Calculated properties

crystal, space group, system, theory, isotropic ¹⁴N hyperfine coupling a [MHz], axial ¹⁴N hyperfine coupling b (A∥ = a + 2b) [MHz], quadrupole coupling eQVzz/h of ¹⁴N [MHz], net spin on the atom (in its Voronoi cell) [electrons]
wurtzite AlN, P63mc, "B on Al's site next to Mg on Al's site, charge 0, spin 1/2, about Cs symmetry, nucleus: N with 4 Al at 1.88 to 1.89 Å, 2.9 Å from the atom with the most spin, mean of 2 alike", PBEsol on HSE06 geometries, 2.52, 2.93, -0.18, 0.054